Simulation summary

We ran HSE06 hybrid DFT on InAl6Sb7 (R3m) and found that its formation enthalpy is -0.3 eV/atom.